First-principles data

BPSG oxide with atomic ratios B/Si = 3/14 and P/Si = 2/14 (simulation cell Si28B6P4O75), reaction Si-O + H2 → Si-H + H-O of one molecule with one Si-O bond, at one 1.61 Å bond picked as typical, with the attacked Si bonded to 4 O, and the leaving O to 2 Si at an angle of 137° to the bond, before the molecule comes by r²SCAN+rVV10 (remark: the glass is a bond-switching model) → Bader charge on Si at the site of attack 3.27 e, net Bader charge on the departing O -1.63 e
amorphous Si3N4 with 4.3 NH2 and 4.3 NH per nm², inhibitor layer of methanesulfonic acid (bound by MeSO3H + NH2* → CH3SO3* + NH3), 1.16 nm² cell by rev-vdW-DF2//r²SCAN+rVV10 (remark: r2SCAN+rVV10 missed its lab check on layers' densities and losses; one patch of a glass that a learned potential made; the slab has a lower form) → saturated surface coverage, with filling stopped when sites run out or the energy gain per further molecule is more than 0.8 eV below that of the first 3.4 molecules per nm²
rhombohedral aluminium fluoride, H_F defect, with the pure elements as reservoirs by rev-vdW-DF2 with HSE06 band edges (remark: not checked against measurements) → formation energy with the Fermi level at midgap 4.96 eV, ground-state defect charge for EF − EV = Eg/2 0.00 e
dinickel silicide (Ni2Si) (No. 62), complex of one Ni atom on an Si site and one Si vacancy by PBEsol + transition-state theory with r²SCAN vibrations (remark: the same calculation in r2SCAN missed its lab check on diffusion in compounds; a lower path may exist) → lg D of the migrating defect in the [001] direction (c axis), D in cm² s⁻¹, 300 °C -22.3